r2SCAN-D4//ωB97X-D3(BJ) predicts that gaseous Ir(OOH)F5 (remark: spin-contaminated; strong spin-orbit coupling is left out) has an energy of the quartet relative to the doublet of 20.4 kJ/mol. DFT-PBEsol predicts that the band of the symmetric C-H stretch of CH2 bonded to C and N (mixed with the symmetric C-H stretch of CH3 bonded to C; 2 modes per cell) at the reacting site after the step O-SiMe3* + SiH2(NEt2)2 → O-SiH2(NEt2)* + SiMe3(NEt2) (earlier: SiMe3(NMe2) binds at O-H and loses NMe2 as HNMe2) on α-cristobalite SiO2(101) surface with 4.9 single silanol groups per nm² (lateral cell size 1.6 nm²) (remark: not checked against measurements; the product may have lower forms; rough, from few k-points) has an IR band intensity per simulation cell (sum over both field directions parallel to the surface) of 35 km/mol. HSE06 ΔSCF on r2SCAN+rVV10 geometries gives a surface O atom (bonded to 2 Hf, and to C of the adsorbate; level with the adsorbate-free surface's top heavy atom) beside intact adsorbed HCOOH on bare monoclinic HfO2(001) (coverage 0.95 per nm²) (remark: its lab check passed, but had no case like this; the surface is metastable, as it has a lower form; at best metastable, as a reacted form is lower; a bond of the surface opens) an O 1s binding energy (referenced to the vacuum level of the adsorbate-free surface, calibrated to one measured line) of 537.48 eV and an O 1s core-level shift with respect to the substrate line of 1.43 eV. optB86b-vdW on r2SCAN geometries gives V on Nb's site in NbB2 (P6/mmm) (remark: not checked against measurements) a solution energy of V relative to bulk V and bulk Nb of 0.22 eV.